First-principles data

| Crystal | Space group | System | Functional | Result |
|---|---|---|---|---|
| rhombohedral Bi<sub>2</sub>GeS<sub>4</sub> | R-3m, No. 166 | Vac<sub>S</sub><sup>×</sup> center | HSE06+D3 | ΔM<sub>tot</sub> per vacancy 0.00 Bohr magnetons |
| Si6O11(C4H10N2)(OH)2 | C2/c | - | HSE06 | theoretical VBM–CBM gap 5.35 eV |